Computed values

RuP2 (Cmc2_1) | GGA-PBE | net magnetization 0.00 μB/atom